Computed values

At the GFN1-xTB (tight binding) level, Al₄As₃Sb (space group I4̄2m, No. 121) shows a Hill shear modulus of 24.59 GPa, an E_Hill of 65.90 GPa, a C11 of 89.46 GPa, a C12 of 58.29 GPa, a C13 of 58.34 GPa and a C33 of 88.63 GPa.